With r2SCAN, we obtain for vacancy-assisted Pt migration in MoP (space group P-6m2) (substituting for P, as a complex with a vacant P site) a Bader charge on Pt at the saddle point of -0.94 e, a Pt magnetic moment at the saddle point of 0 Bohr magnetons, a defect relaxation volume in the saddle-point configuration of 4.0 Å^3, a closest Pt-Mo contact in the saddle-point configuration of 2.54 Å and a closest Pt-P contact in the saddle-point configuration of 3.14 Å.